First-principles data

We ran vdW-DF-C09 on the (100) surface of VIr$_{5}$ (space group Cmmm) (7.6 Å film) and found that its WF is 5.07 eV.
When the (110) surface of V$_{5}$Se$_{4}$ (space group I4/m) (19.5 Å film) is calculated with LDA, the WF is 4.05 eV.
When the (110) surface of Y$_{2}$AgSe (space group Cmcm) (7.8 Å film) is calculated with r2SCAN+SOC, the WF is 2.89 eV.
When a free-standing 2D crystal of NbMo$_{2}$S$_{5}$Se (space group Cm) (2 layers) is calculated with N12 (remark: doubtful), the WF is 5.47 eV.
When the (100) surface of Pd$_{7}$In (space group I4/mmm) (9.8 Å film) is calculated with SG4, the WF is 4.84 eV.
When a thin (001)-oriented layer of Rh$_{2}$Ni$_{3}$ (about 13 Å thick ({110} on the underlying cubic axes), with Cu for the outermost Ni) is calculated with PBEsol, the WF is 4.83 eV.
We ran TASK on the (100) surface of BaAl2Sn2 (space group P4/nmm) (10.1 Å film) and found that its WF is 3.42 eV.
When the (110) surface of Zr$_{2}$TiAu (space group P4/mmm) (8.8 Å film) is calculated with HSE06, the WF is 3.92 eV.
We ran HSE06 on the (11$\bar{2}$0) surface of Ti$_{2}$PdN (space group P6$_{3}$/mmc) (7.4 Å film) and found that its WF is 3.43 eV.
We ran r2SCAN on the (311) surface of fluorite-type PtSn$_{2}$ (5.8 Å film) (remark: doubtful) and found that its WF is 4.53 eV.
When the (100) surface of MgNiSn$_{2}$ (space group Cmmm) (6.9 Å film) is calculated with HSE12s, the WF is 4.33 eV.
When the (10$\bar{1}$0) surface of Pd$_{2}$Sn (space group P$\bar{6}$2m) (6.4 Å film) is calculated with r2SCAN, the WF is 4.58 eV.
We ran optB88-vdW on a thin (100)-oriented layer of CaMg$_{2}$Cu$_{4}$ (about 8 Å thick (on the ordered crystal's own axes), with Ag for the outermost Cu) and found that its WF is 3.96 eV.
When a thin (001)-oriented layer of Ta$_{3}$Mo$_{4}$ (about 11 Å thick ({100} on the underlying cubic axes), with Nb for the outermost Mo) is calculated with r2SCAN, the WF is 4.05 eV.
We ran PBEsol on the (010) surface of La4AuBr5 (space group C2/m) (6.1 Å film) and found that its WF is 2.86 eV.
We ran HSE06 on the (100) surface of AuCu$_{5}$ (space group Cmmm) (7.3 Å film) (remark: doubtful: the k-mesh, or the interpolation on it, may be too coarse) and found that its WF is 4.44 eV.
We ran LDA on the (311) surface of elemental silver (4.9 Å film) and found that its WF is 4.72 eV. When Ag (fcc, Fm-3m) is measured, the work function is 4.26 eV.
We ran HSE12s on the (11$\bar{2}$0) surface of SrAuAg$_{2}$ (space group R3m) (9.3 Å film) and found that its WF is 3.55 eV.
We ran r2SCAN on the (110) surface of RhPd$_{8}$ (space group I4/mmm) (11.6 Å film) and found that its WF is 5.07 eV.
When the (101) surface of Nb$_{5}$CrMn$_{4}$ (space group P4/mmm) (11.9 Å film) is calculated with HSEsol, the WF is 3.97 eV.
We ran HSEsol on the (010) surface of La$_{3}$Rh$_{4}$Ga$_{2}$ (space group C2/m) (8.4 Å film) and found that its WF is 3.21 eV.
We ran r2SCAN on the (100) surface of TbIr2Si2 (space group I4/mmm) (thickness t = 8.1 Å) and found that its WF is 4.37 eV.
We ran r2SCAN+SOC on the (110) surface of Ti$_{3}$MoCu$_{2}$ (space group P4/mmm) (8.9 Å film) and found that its WF is 4.41 eV.
We ran PBEsol on the (0001) surface of Au$_{2}$In$_{3}$ (space group P6$_{3}$/mmc) (19.9 Å film) and found that its WF is 3.85 eV.